First-principles data

Crystal, Symmetry, Method, Result
LaAc3Cr4O12, "Pm, No. 6", r²SCAN+U, 6d-projected electron count per Ac site in the occupied bands 1.1; centre of gravity of the occupied Ac 6d states with respect to the top of the valence band -3.54 eV; 5f-projected electron count per Ac site in the occupied bands 0.4; centre of gravity of the occupied Ac 5f states with respect to the top of the valence band -3.09 eV; 2p-projected electron count per O site in the occupied bands 4.9; centre of gravity of the occupied O 2p states with respect to the top of the valence band -3.11 eV
AgInSnTe4, "I-4, No. 82", r²SCAN shifted to the HSE06 gap with spin–orbit coupling, computed energy difference ΔE (absorption onset minus band gap) 0.12 eV; direct absorption onset at α = 10 μm⁻¹ 1.78 eV; 589 nm absorption coefficient due to k-conserving transitions 27 per μm; η_max of an ideal 0.5 μm thick solar cell (direct transitions only) 28.9 %
Y5Ge3C, P63/mcm, r2SCAN, EFG V_zz (Ge) 9.93 ×10²¹ V/m²; EFG asymmetry parameter η at the Ge site 0.22; Ge quadrupolar coupling magnitude 47.1 MHz; highest NQR transition frequency for Ge 7.81 MHz; EFG V_zz (C) -1.14 ×10²¹ V/m²; EFG asymmetry parameter η at the C site 0.00
Y4AgSe3, "Cmmm, No. 65", r2SCAN, imaginary dielectric function ε_2 (interband only) at 3 eV 5.0; imaginary dielectric function ε_2 (interband only) at 5 eV 6.4